DFT results

- β-Si3N4(0001) terminated with 6.0 NH2 and 6.0 NH groups per nm², reaction N-Ti(NH2)(NMe2)2* + NH3 → N-Ti(NH2)2(NMe2)* + HNMe2 (co-reactant's ligand exchange; following N-H* + Ti(NMe2)4 → N-Ti(NMe2)3* + HNMe2 and then N-Ti(NMe2)3* + NH3 → N-Ti(NH2)(NMe2)2* + HNMe2; the grafted Ti is bonded to one NH of the surface), 1.50 nm² cell: HSE06-D3(BJ)//r²SCAN+rVV10 (remark: not checked against measurements) initial-state adsorption energy ΔE_ads (negative if energetically favourable) -0.34 eV, E_rxn (non-interacting reactants to non-interacting products) 0.30 eV, energy of the separated products relative to the separated reactants for the best site identified 0.19 eV, reaction energy ΔE_r before product desorption, referenced to the separated reactants 0.36 eV, gaseous product desorption energy -0.06 eV
- adsorbate layer of OH on Ni2Al3(10-11) with Al termination, 1.21 nm² cell: optB88-vdW//rev-vdW-DF2 (remark: not checked against measurements) average formation energy per adsorbate at a coverage of 0.8 nm⁻², relative to gas-phase H2O and H2 -1.93 eV, average formation energy per adsorbate at a coverage of 4.1 nm⁻², relative to gas-phase H2O and H2 -1.82 eV, average formation energy per adsorbate at a coverage of 5.8 nm⁻², relative to gas-phase H2O and H2 -1.78 eV, average formation energy per adsorbate at a coverage of 9.9 nm⁻², relative to gas-phase H2O and H2 -1.76 eV
- (101) surface of α-cristobalite SiO2 with 4.9 Q³ silanols/nm², band of the bend of CH bonded to two C (mixed with the skeletal bend at C bonded to two C and Si; the 7th highest in wavenumber of 8 such; one mode per cell) at the reacting site after the step O-H* + SiPh(OMe)3 → O-SiPh(OMe)2* + MeOH, 1.6 nm² cell: GGA-PBEsol (remark: such values missed their lab check in r2SCAN+rVV10; another conformer than in r2SCAN+rVV10; the product may have lower forms) vibrational frequency in the harmonic approximation 729 cm-1
- (100) surface of HfF4 with one extra HfF4 unit, reaction Hf* + 4 F* + 3 H(Me2amd)(g) → HfF(Me2amd)3(g) + 3 HF(g) (Me2amd = N,N'-dimethylacetamidinate) at the added Hf atom (originally bonded to 6 F), 1.52 nm² cell: HSE06-D3(BJ)//r²SCAN+rVV10 (remark: r2SCAN+rVV10 missed its lab check on which materials etch) overall reaction energy per removed atom 2.82 eV
- rupture of the Si–O linkage of Si(OSiH3)2(OH)-OH (a molecular model of SiO2) on attack by HF together with H3PO4 in water, 3 further explicit waters, etchant at 1 mol/L, its parts already together, associative path: ωB97M-V/C-PCM//B3LYP-D4 (remark: this method missed its lab check) Gibbs free energy barrier at 25 °C (largest rise from the reactants or any preceding minimum) 66.9 kJ/mol, common logarithm of the transition-state theory (TST) rate per bond per second with 1 molar pre-associated etchant at 25 °C 1.1
- reaction Mo(CH2CHCH2)Cp(CO)2* + H* → Mo(CH2CHCH2)(CO)2* + CpH* on Mo(111): harmonic transition-state theory on rev-vdW-DF2 (remark: this method missed its lab check on barriers; the path may rise further; the barrier may be far too high, as the path may not begin at the reactant's lowest pose; only an estimate, as no saddle converged) log10 of the forward rate constant in site⁻¹ s⁻¹ at 200 °C and unit coverages -6.1, log10 of the forward rate constant in site⁻¹ s⁻¹ at 300 °C and unit coverages -2.7, log10 of the forward rate constant in site⁻¹ s⁻¹ at 400 °C and unit coverages -0.3, common logarithm of the rate constant of the back reaction in s⁻¹ per site, at 300 °C and unit coverages -4.9
- IrAl in Pm-3m, Ag migration by the vacancy mechanism, on Al's site, paired with a vacancy of Al: RPBE on r²SCAN geometries (remark: the same calculation in r2SCAN missed its lab check; may not be converged with the cell's size) diffusion activation energy at constant vacancy concentration 2.56 eV
- Si-terminated CoSi2(111)/Ta-terminated TaN(0001) (WC type) coincidence interface with Zn on the Co site, substituting on the most compressed Co site, one solute atom per 0.86 nm², matched at 7:12 surface cells, rotated by 10.9°, TaN strained by -2.2% and -2.2%: r²SCAN (remark: not checked against measurements; an idealized interface, with no sites tried inside the TaN) impurity segregation energy with respect to a substitutional lattice site in bulk CoSi2 (negative if bound) 0.49 eV
- fluorinated rutile SnO2(110), with 4.7 terminal F and 4.7 bridging F per nm², recoil ejection of F from the surface, kick along the outward normal to the F atom, which has 1 F-Sn bond to the surface and is outermost, 1.29 nm² cell at 0 K: r²SCAN molecular dynamics (remark: not checked against measurements) estimated kinetic energy remaining in the outward motion of F once free of the surface, given a recoil of 4.687 eV 0.16 eV, estimated kinetic energy remaining in the outward motion of F once free of the surface, given a recoil of 6.407 eV 1.93 eV
- dissociation step *Ru(CH2CHCHCH2)(CO)3 → *Ru(CH2CHCHCH2)(CO)2 + *CO on H/Ru(0001) with 10.1 H atoms per nm² already on the surface, 1.59 nm² cell: RPBE//rev-vdW-DF2 (remark: the search may have missed a lower arrangement of the layer) E_a,app (from the gas-phase reactant) -0.51 eV, difference in gas-referenced transition-state energy between the covered and clean surfaces (covered − clean) 0.43 eV
- amorphous In-Ga-O with In:Ga = 3:1, 13 O atoms (those within 4 Å of the defect) at an O vacancy holding one H (charge +1; as H on metal; the missing O was bonded to 3 In and 1 Ga; nearest metals Ga at 1.8 Å, In at 2.2 Å, In at 2.3 Å, In at 2.8 Å and Ga at 3.4 Å): r²SCAN (remark: not checked against measurements; a learned potential made the glass; without the cell's charged background, about 0.2 eV higher per unit of positive charge) mean O 1s ΔBE (initial state, same atoms, defective minus defect-free) 0.13 eV
- otherwise H-passivated (110) surface of Si, band of the rock of GeH3 bonded to Ge (4 modes per cell) at the reacting site after the step Ge2H6(g) → GeH3* + GeH3* (at two bonded surface atoms (bare Ge and bare Ge)), 1.3 nm² cell: GGA-PBEsol (remark: not checked against measurements; the product may have lower forms; rough, from few k-points) infrared intensity per cell, sum of the two in-plane polarizations 1.2 km/mol